Within a learned potential, on a structure that the potential relaxed and DFT didn't, NaMg2Pt3 in P6_3/mmc, #194 is found to have a volume of the MLFF-optimized structure without DFT optimization of 17.22 Å³ per atom, a formation energy from a machine-learning potential on its own relaxed structure without DFT relaxation of -0.298 eV/atom and a MLIP energy above competing phases (MLIP-relaxed structure, no DFT relaxation) of 308 meV/atom.
Hf2B2O7 in Pnma, #62 was studied in a learned potential, on a structure that the potential relaxed and DFT didn't, where its volume of the MLFF-optimized structure without DFT optimization equals 9.62 Å³ per atom, its formation energy from a machine-learning potential on its own relaxed structure without DFT relaxation equals -3.360 eV/atom and its MLIP energy above competing phases (MLIP-relaxed structure, no DFT relaxation) equals 18 meV/atom.